{"compound": "FePtCu2", "space_group": "P4mm", "system": "(110) slab, t_film = 7.6 Å", "method": "LDA", "work function [eV]": 5.07}
{"compound": "FeB-type LaSi", "space_group": "Pnma", "system": "(001) slab, t_film = 6.0 Å", "method": "r²SCAN", "surface energy [J/m²]": 1.03}
{"compound": "WCu4Al3", "system": "(110) thin film, slab thickness of about 8 Å", "method": "r²SCAN", "work function [eV]": 4.47}
{"compound": "ScIn2N3", "space_group": "P3m1", "system": "(11-20) slab, t_film = 7.0 Å", "method": "AM05", "ionization potential [eV]": 4.39}
{"compound": "Ta7Cr6", "space_group": "R-3m", "system": "(10-11) surface, 12.6 Å film", "method": "N12", "work function [eV]": 3.82}
{"compound": "MgCdSTe", "space_group": "R3m", "system": "(11-20) surface, 6.5 Å film", "method": "AM05", "electron affinity [eV]": 3.29}
{"compound": "beta-OsP4", "space_group": "P-1", "system": "(001) slab, t_film = 11.7 Å", "method": "TASK", "ionization potential [eV]": 5.05}
{"compound": "V5Sn", "space_group": "Cmmm", "method": "r²SCAN", "theoretical band gap [eV]": 0.00}
{"compound": "Ga3B2As5", "space_group": "Imm2", "system": "neutral lithium in an interstitial position (Li_i), 70 atoms per supercell", "method": "r²SCAN", "largest shift of a host atom [Å]": 0.146}
{"compound": "VCr5", "space_group": "Cmmm", "system": "(010) slab, t_film = 6.0 Å", "method": "PBEsol", "theoretical band gap [eV]": 0.00}
{"compound": "CaAu2In", "space_group": "Fm-3m", "system": "neutral calcium on the gold site (Ca_Au), 32 atoms per supercell", "method": "PBEsol", "density of states within about 0.4 eV of the Fermi level [states/eV per atom]": 0.402}
{"compound": "FrLiHgSe2", "space_group": "I-4m2", "method": "PBEsol", "hole mass (harmonic mean over directions) [m_e]": 0.297, "shear modulus (Hill average) [GPa]": 15.00, "Young's modulus (Hill average) [GPa]": 37.53, "elastic constant C11 [GPa]": 54.61, "elastic constant C12 [GPa]": 10.35}
{"compound": "Pb3SnSSe3", "space_group": "Pmm2", "system": "chlorine-for-selenium substitution (Cl_Se) (site 2 of 3), substituted fraction x = 1/12", "method": "BEEF-vdW", "remark": "doubtful: the cells may differ in a second way, such as a distortion that only some of them made, so their differences needn't come from the stated change", "substitution energy [eV]": -0.52}
{"compound": "Zr4C3P", "space_group": "R-3m", "system": "(11-20) surface, 6.7 Å film", "method": "r²SCAN", "work function [eV]": 3.30}
{"compound": "RbCuCl3", "space_group": "C2/c", "system": "neutral vacant chlorine site (Va_Cl) (site 2 of 3), 40-atom supercell, elemental reference states", "method": "r²SCAN", "defect formation energy [eV]": 1.32}
{"compound": "SrCuGaSi2", "space_group": "I-4m2", "method": "MACE-MPA-0 (machine-learned potential)", "remark": "without LO-TO splitting", "top optical phonon [cm⁻¹]": 347}
{"compound": "CaMg6Cu6", "space_group": "C2/m", "system": "iron-for-copper substitution (Fe_Cu) (site 2 of 2), substituted fraction x = 1/12", "method": "r²SCAN", "density of states within about 0.4 eV of the Fermi level [states/eV per atom]": 0.402, "spin polarisation near the Fermi level [%]": -2.69, "net spin moment of the cell [μB]": 2.657, "largest spin moment on one atom [μB]": 2.972}
{"compound": "AuAg8", "space_group": "I4/mmm", "system": "(110) surface, 18.2 Å film", "method": "r²SCAN", "theoretical band gap [eV]": 0.00}
{"compound": "CdHg2SeTe2", "space_group": "I-4m2", "method": "HSE06", "theoretical widest gap near the Fermi level [eV]": 0.350, "theoretical gap between filled and empty levels [eV]": 0.350}
{"compound": "Sc2ZrAlC", "space_group": "P4/mmm", "system": "phosphorus-for-carbon substitution (P_C), substituted fraction x = 1/6", "method": "r²SCAN", "lattice constant a [Å]": 4.529, "lattice constant c [Å]": 4.605, "mean distance from the doped site to its 6 nearest neighbours [Å]": 2.417, "change in volume per atom [%]": 3.770}
{"compound": "VOBr2", "space_group": "Immm", "system": "2D sheet, 2-layer slab", "method": "HSE06+D3(BJ)", "remark": "doubtful: this k-mesh is coarse for a metal", "electron affinity [eV]": 6.14}
{"compound": "Ca2PtAl3", "space_group": "P6_3/mmc", "system": "neutral boron in an interstitial position (B_i), 36-atom supercell, elemental reference states", "method": "LDA", "remark": "doubtful: it includes the strain energy of another functional's geometry", "defect formation energy [eV]": 1.62}
{"compound": "Cs2Rh2NiS4", "system": "(110) film, about 8 Å thick (on the ordered crystal's own axes)", "method": "r²SCAN", "work function [eV]": 3.64}
{"compound": "Hg3STe2", "space_group": "Cmc21", "system": "(100) surface, 13.4 Å film", "method": "PBEsol", "ionization potential [eV]": 5.08}
{"compound": "RuNi4Si10", "space_group": "C2/m", "system": "Pd substituting for Ni (site 2 of 2), 1 in 12", "method": "PBEsol", "substitution energy [eV]": 0.55}
{"compound": "Ta5Nb3Co8", "space_group": "Cm", "method": "r²SCAN+rVV10", "remark": "doubtful: it includes the strain energy of another functional's geometry", "energy of mixing from TaCo and NbCo in the Cmcm structure [meV/atom]": 0.694}
{"compound": "ScCoP", "space_group": "P31m", "system": "neutral vacant cobalt site (Va_Co), 27 atoms per supercell", "method": "PBEsol", "density of states within about 0.4 eV of the Fermi level [states/eV per atom]": 0.615, "spin polarisation near the Fermi level [%]": 3.08, "net spin moment of the cell [μB]": 1.563, "largest spin moment on one atom [μB]": 0.331}
{"compound": "Bi4TeS5", "space_group": "Pmn2_1", "method": "LDA", "theoretical band gap [eV]": 1.05}
{"compound": "Sc3As2", "space_group": "Pnma", "system": "(010) slab, t_film = 3.9 Å", "method": "HISS", "work function [eV]": 3.51}
{"compound": "Mg8SiSn3", "space_group": "Pm-3m", "method": "HSE06", "theoretical widest gap near the Fermi level [eV]": 0.332, "theoretical gap between filled and empty levels [eV]": 0.332}
{"compound": "Pb2CdSTe2", "space_group": "P-3m1", "system": "(11-20) slab, t_film = 13.0 Å", "method": "r²SCAN+rVV10", "remark": "doubtful: the cells may differ in a second way, such as a distortion that only some of them made, so their differences needn't come from the stated change", "theoretical band gap [eV]": 1.12}
{"compound": "CuIn2AsSe2", "space_group": "I-4m2", "system": "(100) surface, 4.2 Å film", "method": "GAM", "remark": "doubtful: it includes the strain energy of another functional's geometry", "surface energy [J/m²]": 0.24}